Simulation summary

H2O2 on fluorinated monoclinic ZrO2(-111) with 18.0 F/nm² (intact molecule, surface coverage 0.75 nm^-2) was studied in r2SCAN+rVV10 (remark: the surface is metastable, as it has a lower form; a bond of the surface opens), where its shortest bond from adsorbate O to surface Zr equals 2.36 Å, its shortest hydrogen bond (O-H···F, from the adsorbate's H to the acceptor) equals 1.60 Å, its largest change in O-H bond length on adsorption equals 0.026 Å and its largest change in O-O bond length on adsorption equals -0.002 Å.